According to DFT-HSE06, the Ti_Hf–V_O pair in monoclinic hafnium oxide in #14 (charge +1, spin 1/2, on the O site with 3 Hf at a mean 2.08 Å, about C1 symmetry, nucleus: Hf with 6 O at 2.00 to 2.21 Å, 3.56 Å from the atom with the most spin) (remark: hardly checked against measurements for such a metal; the isotropic part lacks core polarization) has a ¹⁷⁷Hf HFC principal value A_ii (lowest in magnitude) of -3.32 MHz, a principal component of A(¹⁷⁷Hf) with the second-largest magnitude of -5.81 MHz and a ¹⁷⁷Hf A-tensor eigenvalue of largest magnitude of -6.06 MHz.